Calculated properties

crystal & space group & case & theory & remark & result \\
\hline
ReRh$_{2}$ & Cmcm, orthorhombic & - & r2SCAN+SOC & - & D(E) averaged from about 0.2 eV below to about 0.2 eV above E$_{F}$ 0.616 states/eV per atom \\
V$_{2}$CGa & R$\bar{3}$m, rhombohedral & - & DFT-r2SCAN & - & cell volume per atom 11.9 A^3/atom \\
LiCdAs & R$\bar{3}$m, rhombohedral & - & DFT-HSE06 & doubtful: it includes the strain energy of another functional's geometry & formation energy per atom -0.40 eV per atom \\
CSe & Pnma, orthorhombic & - & HSE06+D3 & - & frequency of the lowest Γ-point optical mode (negative values denote imaginary frequencies) -25.82 cm⁻¹ \\
Ti$_{3}$MoIn$_{2}$ & P4/mmm, tetragonal & - & DFT (LDA) & - & D(E) averaged from about 0.2 eV below to about 0.2 eV above E$_{F}$ 0.652 states/eV per atom \\
SrMgZn2 & R-3m & - & DFT-PBEsol & - & formation energy per atom -0.13 eV per atom \\
LuAlB$_{2}$O$_{6}$ & R$\bar{3}$, rhombohedral & - & DFT-r2SCAN & doubtful & harmonic average of the effective mass of holes over crystal directions 2.294 mₑ \\
Hf$_{2}$TaIr & P4/mmm, tetragonal & - & DFT-r2SCAN & - & frequency of the lowest Γ-point optical mode (negative values denote imaginary frequencies) 104.0 cm⁻¹ \\
TiZrSnS$_{6}$ & Cm, monoclinic & - & r2SCAN+rVV10 & doubtful: it includes the strain energy of another functional's geometry & formation energy referenced to the C2/m phases of TiSn$_{2}$S$_{6}$ and TiZr$_{2}$S$_{6}$ 12.63 meV/atom \\
MgLa$_{2}$Y & P4mm, tetragonal & -1.6% isotropic strain within the (001) plane & DFT-HSE06 & - & calculated band gap E$_{g}$ 0.00 eV \\
CuAu$_{2}$Zn & P4/mmm, tetragonal & - & MACE-MPA-0 (machine-learned potential) & - & formation energy per atom -0.14 eV per atom \\
Rb$_{2}$SrSn$_{2}$Se$_{4}$ & C2/m, monoclinic & - & DFT-PBEsol & - & VRH shear modulus G 10.87 GPa; E$_{Hill}$ 27.97 GPa; VRH Poisson's ratio 0.286; longitudinal sound velocity v$_{l}$ (polycrystalline) 2.791 km/s; transverse wave speed c$_{T}$ in a polycrystalline solid 1.527 km/s; θ$_{D}$^el 159.5 K \\
MoNiAl$_{2}$ & P4mm, tetragonal & - & DFT-r2SCAN & - & formation energy per atom -0.16 eV per atom \\
NbNi$_{2}$In & Fm$\bar{3}$m, cubic & - & r2SCAN+rVV10 & - & cell volume per atom 14.3 A^3/atom \\
ZrTaSnTe$_{6}$ & P3m1, trigonal & - & r2SCAN+D3(BJ) & - & formation energy per atom -0.49 eV per atom \\
RhAl$_{3}$ & P4/nmm, tetragonal & - & PET-OMat-S (machine-learned potential) & - & frequency of the lowest Γ-point optical mode (negative values denote imaginary frequencies) 46.24 cm⁻¹ \\